First-principles data

the Fe3W/a-SiO2 interface was studied in r2SCAN meta-GGA (remark: a learned potential made the glass), where its unrelaxed work of separation equals 1.544 J/m². the NbNi/a-SiO2 interface was studied in r2SCAN meta-GGA (remark: a learned potential made the glass), where its unrelaxed work of separation equals 1.386 J/m². Within r2SCAN meta-GGA, the IrMo/a-SiO2 interface (remark: a learned potential made the glass) is found to have a unrelaxed work of separation of 1.339 J/m². the Ru3Ti/a-SiO2 interface was studied in r2SCAN meta-GGA (remark: a learned potential made the glass), where its unrelaxed work of separation equals 1.360 J/m².